Crystal & Symmetry & System & Method & Calculated VBM–CBM gap [eV] \\
\hline
tetragonal zircon BiVO₄ & - & - & DSH & 4.70 \\
ordered Cd₀.₅Hg₀.₅Te & P3m1, trigonal & (112̄0) surface, 11.5 Å thick layer & HSE06 hybrid DFT & 1.60 \\
FeCoNi₆ & Fm3̄m, cubic & - & rVV10 & 0.00 \\
ordered CdAl₀.₅Ga₀.₅BiTe & Pm, monoclinic & - & BEEF-vdW & 0.00 \\
Ru₂Co₂NiAl₅ & - & slab model of the (112̄0) surface, thickness ≈ 8 Å, indices referred to the ordered cell, Ga substituted for the outermost Al & HISS & 0.00 \\
ordered Sn₀.₄Ge₀.₆Se₀.₈Te₀.₂ & Cm, monoclinic & (010) surface, 4.1 Å thick layer & HSE06 hybrid DFT & 1.53 \\
ordered In₀.₂₅Al₀.₇₅Sb & P1, triclinic & - & HSE06 hybrid DFT & 1.54 \\
MnFe₂Co & Pmm2, orthorhombic & (110) surface, 5.7 Å thick layer & r2SCAN meta-GGA & 0.00 \\